Calculated properties

Calculations on the Vac<sub>Zn</sub> (q = 0) defect (site 6 of 8) in Zn<sub>2</sub>SeTe (space group P3m1, trigonal) (simulation box of 48 atoms) with BEEF-vdW (remark: doubtful) yield a net magnetic moment of the simulation cell (spin only) of 0.223 μB and a largest single-site spin moment (m<sub>max</sub>) of 0.037 μB.
With PBEsol+SOC, we obtain for the Bi<sub>Te</sub> defect (site 1 of 2) in cesium lanthanum telluride (CsLaTe<sub>2</sub>) (space group R3m, rhombohedral) (1 in every 14 substituted) (remark: doubtful: the moment doesn't fit the electron count, so bands are partly filled on this k-mesh) a net magnetic moment of the simulation cell (spin only) of 0.588 μB, a largest single-site spin moment (m<sub>max</sub>) of 0.143 μB and a maximum absolute site-resolved orbital moment m<sub>orb</sub> of 0.099 μB.
Calculations on the Se<sub>Br</sub> defect (site 1 of 3) in sodium gallium bromide (NaGaBr<sub>4</sub>) (space group Pnma, orthorhombic) (1 in every 16 substituted) with PBEsol yield a net magnetic moment of the simulation cell (spin only) of 1 μB and a largest single-site spin moment (m<sub>max</sub>) of 0.515 μB.
Calculations on Sn substituting for As (site 1 of 3) in Al6PAs5 (space group C222) (1 in 10) with LMBJ (remark: doubtful) yield a net magnetic moment of the simulation cell (spin only) of 0.333 μB and a largest single-site spin moment (m<sub>max</sub>) of 0.103 μB.